First-principles data

optB88-vdW//PBE0-D3(BJ) predicts that the gas-phase reaction CH3CH(CH3)CHC(CH3)CH3 → CH3C(CH3)CHC(CH3)CH3 + H (remark: not checked against measurements) has a reaction enthalpy at 298 K of 337.9 kJ/mol.
optB88-vdW//PBE0-D3(BJ) gives the gas-phase reaction MoO2Cl2 → MoOCl2 + O (remark: not checked against measurements) a reaction enthalpy at 298 K of 663.1 kJ/mol.
rev-vdW-DF2//PBE0-D3(BJ) gives the gas-phase reaction Al(CH2CHCH2)(N(CH3)2)2 → Al(N(CH3)2) + CH3N(CH3)CH2CHCH2 (remark: not checked against measurements) a reaction enthalpy at 298 K of 194.2 kJ/mol.
CCSD(T)//PBE0-D3(BJ) gives the gas-phase reaction cyclo[CH2CH2CH2CH2CHCH] → cyclo[CH2CH2CH2CHCHCH] + H (remark: not checked against measurements) a reaction enthalpy at 298 K of 350.7 kJ/mol.
CCSD(T)//PBE0-D3(BJ) predicts that the gas-phase reaction MgMe2 + H2O → MgMe(OH) + CH4 (remark: not checked against measurements) has a reaction enthalpy at 298 K of -140.6 kJ/mol.
PW6B95-D3(BJ)//ωB97X-D3(BJ) gives the gas-phase protolysis Pt(MeCp)(CH3)3 + HCl → Pt(CH3)3Cl + MeCpH (MeCpH: 1-methylcyclopentadiene) (remark: the same calculation in ωB97M-V missed its lab check on transition metals' reaction enthalpies) a reaction enthalpy at 298 K of 46.3 kJ/mol.
ωB97M-V//ωB97X-D3(BJ) gives the gas-phase ligand exchange Al(CH3CH(CH3)O)(CH3)2 + AlCl3 → Al(CH3)2Cl + Al(CH3CH(CH3)O)Cl2 (remark: not checked against measurements) a reaction enthalpy at 298 K of -15.6 kJ/mol, a Gibbs energy of reaction at 100 °C and 1 bar of -14.0 kJ/mol, a Gibbs energy of reaction at 200 °C and 1 bar of -13.5 kJ/mol, a Gibbs energy of reaction at 300 °C and 1 bar of -13.0 kJ/mol and a Gibbs energy of reaction at 400 °C and 1 bar of -12.4 kJ/mol.
PBE0-D3(BJ) gives the gas-phase reaction Hf(NMe2)3(NEtMe) → Hf(NHMe)(NMe2)3 + C2H4 (remark: not checked against measurements) a reaction enthalpy at 298 K of 99.2 kJ/mol and a reaction entropy at 298 K and 1 bar of 179 J/(mol K).
ωB97M-V//ωB97X-D3(BJ) gives WCl₆ + CH₃CH(CH₃)OH → W(CH₃CH(CH₃)O)Cl₅ + HCl (protonolysis, gas phase) (remark: this method missed its lab check on transition metals' reaction enthalpies) a reaction enthalpy at 298 K of -74.9 kJ/mol, a Gibbs energy of reaction at 100 °C and 1 bar of -73.8 kJ/mol, a Gibbs energy of reaction at 200 °C and 1 bar of -72.9 kJ/mol, a Gibbs energy of reaction at 300 °C and 1 bar of -72.0 kJ/mol and a Gibbs energy of reaction at 400 °C and 1 bar of -71.1 kJ/mol.
PW6B95-D3(BJ)//ωB97X-D3(BJ) gives the gas-phase protolysis Rh(acac)(cod) + HI → Rh(cod)I + Hacac (Hacac: acetylacetone (enol), acac: acetylacetonate, cod: 1,5-cyclooctadiene) (remark: the same calculation in ωB97M-V missed its lab check on transition metals' reaction enthalpies) a reaction enthalpy at 298 K of 16.4 kJ/mol.
PBE0-D3(BJ) gives the gas-phase reaction AsEt3 + H2O → AsEt2(OH) + C2H6 (remark: not checked against measurements) a reaction enthalpy at 298 K of -19.8 kJ/mol and a reaction entropy at 298 K and 1 bar of 9 J/(mol K).
rev-vdW-DF2//PBE0-D3(BJ) gives the gas-phase reaction SiH3Cl → SiHCl + H2 (remark: not checked against measurements) a reaction enthalpy at 298 K of 178.7 kJ/mol.